Crystal & Symmetry & Functional & Bulk modulus [GPa] \\
\hline
V2Ni2AgNaO8 & P-1, no. 2 & r2SCAN+U+rVV10 & 86 \\
ilmenite SnMgO3 & - & r2SCAN+rVV10 & 164 \\
CaNa7Si8O7N9 & P1, no. 1 & r2SCAN+rVV10 & 119 \\
TiSmO2N & P2_1, no. 4 & r2SCAN & 199 \\
Ga7Co8Ge5 & P1, no. 1 & r2SCAN & 135 \\
V3InO8 & P1, no. 1 & r2SCAN+U & 139 \\
Sn2Zr11N10 & R-3m, no. 166 & r2SCAN & 194 \\
Ta10As3Se2 & Cmme, no. 67 & r2SCAN & 74 \\
TiNi2Te2 & Pnma, no. 62 & r2SCAN & 32 \\
MoW12Ta3N24 & P6_3/mcm, no. 193 & r2SCAN & 270 \\
GaScAgYO5 & P31m, no. 157 & r2SCAN & 152 \\
Ti3Tl4S14 & C2/c, no. 15 & r2SCAN+rVV10 & 27 \\